Calculated properties

crystal	space group	system	method	DOS within ~0.2 eV of EF [states/eV per atom]	energy difference ΔE with respect to the unstrained lattice [meV atom⁻¹]	mean biaxial stress (tension positive) [GPa]
ordered Na0.5Li0.5Pd3	C2/m	(001)-plane biaxial strain: -1%	r2SCAN meta-GGA	1.097	1.418	-1.445